First-principles data

formula	case	method	remark	[E(P↑) − E(P↓)]/A [J/m^2]	top-contact voltage for zero energy difference between opposite polarizations, to linear order [V]
ferroelectric Pca2_1 ZrO2(001) film sandwiched between Ti-terminated TiN(111) electrodes under short-circuit conditions	8 cation planes thick, rock-salt TiN strained to fit the film, abrupt single-domain model, polarization counted from cubic fluorite, with 1/2 O removed and 1/2 N added for each outermost cation at its top interface	r²SCAN+rVV10	not checked against measurements	-0.18	0.21